Computed values

Crystal  Space group  System  Method  Mean outward displacement of first-shell atoms from the defect site [angstrom]  Largest host-atom relaxation distance [angstrom]
Sr2Pt4Zn3Ga  P-4m2  neutral platinum on the zinc site (5-fold site), 30-atom simulation cell  r2SCAN  0.029  0.336
NpSbTe  P4/nmm  neutral neptunium-site vacancy, 24-atom simulation cell  PBEsol  -0.027  0.060
ZrTi2SnS8  P3m1  neutral Sn-on-S antisite (site 1 of 8), 36-atom cell  r²SCAN+D3(BJ)  0.353  0.360
Y6SiTe3S2  C2/m  neutral sulfur-site vacancy, 36-atom simulation cell  r2SCAN  0.048  0.056
ZrRhAs  F-43m  neutral Zr-on-Rh antisite, 24-atom cell  PBEsol  0.107  0.214
Ca2MnTaO6  P2_1/m  neutral calcium-site vacancy (site 2 of 2), 40-atom simulation cell  r2SCAN  0.129  0.229
Pd7Au6Sn3  P4/mmm  neutral tin-site vacancy (next to 4 Au and 8 Pd), 32-atom simulation cell  r2SCAN  -0.058  0.173
GaAl5P2As4  P3m1  neutral Al-on-P antisite (next to 4 Al), 48-atom cell  r2SCAN  0.163  0.198